{"formula": "Ir(Hf) Σ11 (113)/[1-10] symmetric tilt grain boundary, fcc Ir host with Hf at the boundary", "case": "solute on the Ir site 2.3 Å away from the interface plane, boundary area of 0.86 nm² per solute atom", "xc": "r2SCAN", "remark": "this method missed its lab check", "segregation energy from a substitutional site in bulk Ir (negative if bound) [eV]": -0.04}
{"formula": "interfacial Zr in the Ir(111)/SiO2(0001) coincidence interface (crystalline SiO2, α-quartz structure, O-terminated)", "case": "one solute per 0.83 nm² of interface, lattice-matched at 13:4 surface cells with a 13.9° twist, mismatch strain of -0.4% and -0.4% taken up by SiO2", "xc": "r2SCAN", "remark": "not checked against measurements; an idealized interface, with no sites tried inside the SiO2; the partner has distorted; may depend strongly on the coverage", "segregation energy from a substitutional site in bulk Ir (negative if bound) (most stable site) [eV]": -4.18}
{"formula": "Al impurity at a coherent Ir(111)–Ru(0001) interface", "case": "Γ = 1/0.77 atoms/nm², 1:1 interface supercell, twisted by 0°, Ru lattice strained 0.5% and 0.5%", "xc": "r2SCAN", "remark": "not checked against measurements; an idealized interface, with no sites tried inside the Ru", "segregation energy from a substitutional site in bulk Ir (negative if bound) (most stable site) [eV]": 0.05}
{"formula": "tin at the coincidence-lattice interface of iridium (111) with the titanium-terminated (111) face of TiN", "case": "one solute per 1.02 nm² of interface, lattice-matched at 16:13 surface cells with a 13.9° twist, mismatch strain of 0.8% and 0.8% taken up by TiN", "xc": "r2SCAN", "remark": "not checked against measurements; an idealized interface, with no sites tried inside the TiN", "segregation energy from a substitutional site in bulk Ir (negative if bound) (most stable site) [eV]": -0.38}